When Pt on Ag's site in Ag2CdSiS4 (I-42m) is calculated with the study of a defect (r2SCAN, against HSE06's band edges), the mid-gap defect formation energy in the most favourable chemical-potential limit is 1.83 eV.

We ran the study of a defect (r2SCAN, against HSE06's band edges, with one trapped carrier's self-interaction removed) on a Mg(i) center in hafnium titanate (HfTiO4) (P-1, triclinic) and found that its mid-gap defect formation energy in the most favourable chemical-potential limit is -0.18 eV and its formation energy of the interstitial with the Fermi level at midgap, referenced to the pure element is -2.46 eV.

We ran the study of a defect (r2SCAN+rVV10, against HSE06's band edges) on a N(i) center in Sb4Se3S3 (Pmc21, orthorhombic) and found that its mid-gap defect formation energy in the most favourable chemical-potential limit is 2.63 eV and its formation energy of the interstitial with the Fermi level at midgap, referenced to the pure element is 1.60 eV.

We ran the study of a defect (r2SCAN+rVV10, against HSE06's band edges) on a Cu(i) center in In7AlSb8 (F-43m, cubic) and found that its mid-gap defect formation energy in the most favourable chemical-potential limit is 1.24 eV and its formation energy of the interstitial with the Fermi level at midgap, referenced to the pure element is 1.13 eV.

When interstitial H in PdSe2 (C2/c) is calculated with the study of a defect (r2SCAN, against HSE06's band edges), the mid-gap defect formation energy in the most favourable chemical-potential limit is 0.93 eV.

When interstitial P in ScAl3N4 (Cm) is calculated with the study of a defect (r2SCAN, against HSE06's band edges), the mid-gap defect formation energy in the most favourable chemical-potential limit is 4.76 eV and the formation energy of the interstitial with the Fermi level at midgap, referenced to the pure element is 4.63 eV.

We ran the study of a defect (r2SCAN+rVV10, against HSE06's band edges) on a H(i) center in cotunnite (lead chloride) (Pnma, orthorhombic) and found that its mid-gap defect formation energy in the most favourable chemical-potential limit is 1.45 eV.

We ran the study of a defect (r2SCAN+rVV10, against HSE06's band edges, with one trapped carrier's self-interaction removed) on a Ge(Te) center in Zn2TeSe (R3m, rhombohedral) and found that its mid-gap defect formation energy in the most favourable chemical-potential limit is 1.76 eV and its E_form (lowest-energy defect site, midgap E_F, growth conditions favouring the defect) is 1.76 eV.

When a Cu(i) center in InSiAs (Imm2, orthorhombic) is calculated with the study of a defect (r2SCAN+rVV10, against HSE06's band edges), the mid-gap defect formation energy in the most favourable chemical-potential limit is 1.54 eV and the formation energy of the interstitial with the Fermi level at midgap, referenced to the pure element is 1.43 eV.

We ran the study of a defect (r2SCAN, against HSE06's band edges) on a Ni(i) center in Al2Ge2O7 (C2/c, monoclinic) and found that its mid-gap defect formation energy in the most favourable chemical-potential limit is 1.33 eV and its formation energy of the interstitial with the Fermi level at midgap, referenced to the pure element is 1.22 eV.

When interstitial Ni in monoclinic Dy2O3 (C2/m) is calculated with the study of a defect (r2SCAN, against HSE06's band edges), the mid-gap defect formation energy in the most favourable chemical-potential limit is 2.22 eV and the formation energy of the interstitial with the Fermi level at midgap, referenced to the pure element is 2.22 eV.

We ran the study of a defect (r2SCAN+rVV10, against HSE06's band edges) on a N(O) center in silver selenate (Ag2SeO4) (Fddd, orthorhombic) and found that its mid-gap defect formation energy in the most favourable chemical-potential limit is 3.52 eV.

When a Be(i) center in Sr5Ga6O14 (P21/c, monoclinic) is calculated with the study of a defect (r2SCAN, against HSE06's band edges), the mid-gap defect formation energy in the most favourable chemical-potential limit is 0.08 eV and the formation energy of the interstitial with the Fermi level at midgap, referenced to the pure element is -2.12 eV.

When an I(i) center in ZnIn4P4S (R3m, rhombohedral) is calculated with the study of a defect (r2SCAN, against HSE06's band edges), the mid-gap defect formation energy in the most favourable chemical-potential limit is 2.87 eV and the formation energy of the interstitial with the Fermi level at midgap, referenced to the pure element is 1.81 eV.

We ran the study of a defect (r2SCAN, against HSE06's band edges) on interstitial Sb in BaCaSi (Pnma) and found that its mid-gap defect formation energy in the most favourable chemical-potential limit is 2.25 eV and its formation energy of the interstitial with the Fermi level at midgap, referenced to the pure element is -0.45 eV.

When a Ga(Sn) center in Cd2SnSiP4 (I-4, tetragonal) is calculated with the study of a defect (r2SCAN, against HSE06's band edges), the mid-gap defect formation energy in the most favourable chemical-potential limit is 0.17 eV and the E_form (lowest-energy defect site, midgap E_F, growth conditions favouring the defect) is 0.17 eV.

When Al on Ge's site in MgGeAs2 (I-42d) is calculated with the study of a defect (r2SCAN, against HSE06's band edges), the mid-gap defect formation energy in the most favourable chemical-potential limit is 0.28 eV.

We ran the study of a defect (r2SCAN, against HSE06's band edges) on a Sb(Sn) center in Sn3GeO8 (Immm, orthorhombic) and found that its mid-gap defect formation energy in the most favourable chemical-potential limit is -1.43 eV and its E_form (lowest-energy defect site, midgap E_F, growth conditions favouring the defect) is -1.43 eV.

We ran the study of a defect (r2SCAN+rVV10, against HSE06's band edges) on Ni on In's site in InGa4Sb5 (R3m) and found that its mid-gap defect formation energy in the most favourable chemical-potential limit is 1.07 eV.

We ran the study of a defect (r2SCAN, against HSE06's band edges) on a Pd(Al) center in chalcopyrite copper aluminum ditelluride and found that its mid-gap defect formation energy in the most favourable chemical-potential limit is 0.82 eV.

We ran the study of a defect (r2SCAN, against HSE06's band edges) on interstitial Mn in Mg2C (Fm-3m) and found that its mid-gap defect formation energy in the most favourable chemical-potential limit is 3.21 eV and its formation energy of the interstitial with the Fermi level at midgap, referenced to the pure element is 3.09 eV.

We ran the study of a defect (r2SCAN, against HSE06's band edges) on a Be(i) center in Mg5ZnN4 (Pmmn, orthorhombic) and found that its mid-gap defect formation energy in the most favourable chemical-potential limit is 0.65 eV and its formation energy of the interstitial with the Fermi level at midgap, referenced to the pure element is -1.32 eV.

We ran the study of a defect (r2SCAN+rVV10, against HSE06's band edges, with one trapped carrier's self-interaction removed) on a Ge(As) center in zircon-type dysprosium arsenate and found that its mid-gap defect formation energy in the most favourable chemical-potential limit is 0.53 eV.

When a H(i) center in Cu6Zn3Sn3Se4S8 (Cm, monoclinic) is calculated with the study of a defect (r2SCAN, against HSE06's band edges), the mid-gap defect formation energy in the most favourable chemical-potential limit is 1.45 eV.

We ran the study of a defect (r2SCAN, against HSE06's band edges) on a Zn(i) center in AgGeSiP3 (Cm, monoclinic) and found that its mid-gap defect formation energy in the most favourable chemical-potential limit is 2.53 eV and its formation energy of the interstitial with the Fermi level at midgap, referenced to the pure element is 1.38 eV.

We ran the study of a defect (r2SCAN, against HSE06's band edges) on Co on Al's site in Ga3AlP4 (I-42m) and found that its mid-gap defect formation energy in the most favourable chemical-potential limit is 1.16 eV.

When an Ag(i) center in NaBaSn (Imm2, orthorhombic) is calculated with the study of a defect (r2SCAN, against HSE06's band edges), the mid-gap defect formation energy in the most favourable chemical-potential limit is 0.58 eV and the formation energy of the interstitial with the Fermi level at midgap, referenced to the pure element is 0.49 eV.

We ran the study of a defect (r2SCAN+rVV10, against HSE06's band edges) on a H(i) center in cinnabar (mercury sulfide) and found that its mid-gap defect formation energy in the most favourable chemical-potential limit is 1.08 eV.

When a N(S) center in molybdenum disulfide (MoS2) (P63/mmc, hexagonal) is calculated with the study of a defect (r2SCAN+rVV10, against HSE06's band edges), the mid-gap defect formation energy in the most favourable chemical-potential limit is 1.08 eV.

We ran the study of a defect (r2SCAN, against HSE06's band edges, with one trapped carrier's self-interaction removed) on an In(Ga) center in InGa3O6 (P-1, triclinic) and found that its mid-gap defect formation energy in the most favourable chemical-potential limit is 0.15 eV.

When interstitial C in Ag3Hg2In3Te8 (P-4) is calculated with the study of a defect (r2SCAN+rVV10, against HSE06's band edges), the mid-gap defect formation energy in the most favourable chemical-potential limit is 5.07 eV and the formation energy of the interstitial with the Fermi level at midgap, referenced to the pure element is 5.07 eV.

When interstitial F in YTa7O19 (P-6c2) is calculated with the study of a defect (r2SCAN, against HSE06's band edges), the mid-gap defect formation energy in the most favourable chemical-potential limit is 1.55 eV and the formation energy of the interstitial with the Fermi level at midgap, referenced to the pure element is -1.41 eV.